Crystal & Symmetry & Case & Functional & Result \\
\hline
Ta$_4$SeS & P4mm, No. 99 & - & r2SCAN+rVV10 & transport spin polarisation P$_t$ (negative for minority spin) 0.00 %; rms Fermi velocity 2.79 10⁵ m/s; lowest Drude plasma frequency in any crystal direction 2.03 eV; product of bulk resistivity and electron mean free path 22.3 10⁻¹⁶ Ω m²; (ρλ)_min (best transport axis) 18.4 10⁻¹⁶ Ω m²; ρλ along the worst axis 38.3 10⁻¹⁶ Ω m² \\
Cd$_4$BeTe$_5$ & I$\bar{4}$, No. 82 & - & HSE06 & calculated smallest direct gap 1.91 eV \\
HgSc2O4 (mercury scandium oxide) & Fd-3m & (100) surface plane & r2SCAN & surface energy σ 0.94 J m-2 \\
La$_5$Si$_2$Bi$_2$ & Cmce, No. 64 & - & r2SCAN+rVV10 & modulus of rigidity 22 GPa; Young's modulus (Y) 58 GPa \\
AgCd2InSe4 & I-42m & temperature: 300, grain: 20 & r2SCAN+rVV10 & κ$_{ph}$ ∥ c (300 K, BTE, r2SCAN) 1.44 W/(m·K) \\
Sr$_2$AsCl(0001) & R$\bar{3}$m, No. 166 & - & r2SCAN+rVV10 & surface energy σ 0.44 J m-2 \\
Sb$_3$AsS$_6$ & Pmc2$_1$, No. 26 & - & HSE06 & calculated E$_{gap}$ 1.45 eV \\
MgZnTeS & P3m1 & - & Boltzmann equation in r2SCAN+rVV10 & wave-like tunneling fraction of the lattice thermal conductivity at 300 K from the Boltzmann transport equation with r2SCAN 0.37 %; ratio of largest to smallest principal lattice thermal conductivity at 300 K from the phonon Boltzmann equation at the r²SCAN level 1.76; lowest principal lattice thermal conductivity at 300 K from the phonon Boltzmann equation with r2SCAN force constants 10.01 W/(m·K); mean fractional phonon linewidth at T = 300 K from r²SCAN Boltzmann transport calculations 1.00 %; isotropically averaged lattice contribution to the thermal conductivity at 300 K (vdW-corrected r2SCAN) 15.08 W/(m·K) \\